Simulation summary

[r²SCAN] Ti₂CoPd (space group P4/mmm, No. 123), (110) facet, 5.9 Å film (remark: doubtful): mean nearest-neighbour distance = 2.551 Å, distance between the top and bottom atomic planes of the slab = 4.187 Å, shortest interatomic distance d_min = 2.466 Å
[r²SCAN] CaGeO₃ (space group R3̄, No. 148), (112̄0) facet, 5.2 Å film: mean nearest-neighbour distance = 1.908 Å, distance between the top and bottom atomic planes of the slab = 4.592 Å, shortest interatomic distance d_min = 1.763 Å
[HSE06] GaB₂P₃ (space group Imm2, No. 44), (100) facet, 5.1 Å film: mean nearest-neighbour distance = 2.006 Å, distance between the top and bottom atomic planes of the slab = 3.992 Å, shortest interatomic distance d_min = 1.919 Å
[r²SCAN] PdAl₂ (space group Fm3̄m, No. 225), (110) facet, 6.2 Å film: mean nearest-neighbour distance = 2.509 Å, distance between the top and bottom atomic planes of the slab = 4.115 Å, shortest interatomic distance d_min = 2.498 Å
[r²SCAN] W3Al8 (space group C2/m), (100) surface, 8.9 Å film: mean nearest-neighbour distance = 2.637 Å, distance between the top and bottom atomic planes of the slab = 8.464 Å, shortest interatomic distance d_min = 2.600 Å
[PBEsol] Co₂Pt₂Cu (space group Imm2, No. 44), (110) facet, 8.5 Å film: mean nearest-neighbour distance = 2.471 Å, distance between the top and bottom atomic planes of the slab = 6.518 Å, shortest interatomic distance d_min = 2.407 Å
[HSE06] Cs₃Cl₂Br (space group P3̄m1, No. 164), (101̄0) facet, 12.8 Å film: mean nearest-neighbour distance = 3.347 Å, distance between the top and bottom atomic planes of the slab = 11.26 Å, shortest interatomic distance d_min = 3.230 Å
[PBEsol] Zr₃NbBi, (001) film, about 11 Å thick (on the ordered crystal's own axes), with As for the outermost Bi: mean nearest-neighbour distance = 2.760 Å, out-of-plane distance between the outermost atoms = 8.345 Å, distance from a substituent to the closest unsubstituted atom of the slab = 2.694 Å
[r²SCAN+D3(BJ)] PdSnSe₄ (space group P2/m, No. 10), sheet, 1 layer: mean nearest-neighbour distance = 2.552 Å, out-of-plane distance between the outermost atoms = 3.024 Å, cell parameter a = 3.754 Å, b lattice parameter = 6.457 Å
[r²SCAN] PbVO₃Cl (space group Pnma, No. 62), (001) facet, 3.6 Å film: mean nearest-neighbour distance = 2.013 Å, distance between the top and bottom atomic planes of the slab = 4.119 Å, shortest interatomic distance d_min = 1.577 Å
[PBEsol] Zr3Mn2Zn (space group P4/mmm), (110) surface, 6.8 Å film: mean nearest-neighbour distance = 2.680 Å, distance between the top and bottom atomic planes of the slab = 4.595 Å, shortest interatomic distance d_min = 2.585 Å
[r²SCAN] Sc2Ti2Ge2N (space group I4/mmm), (100) surface, 4.0 Å film: mean nearest-neighbour distance = 2.292 Å, distance between the top and bottom atomic planes of the slab = 2.271 Å, shortest interatomic distance d_min = 2.029 Å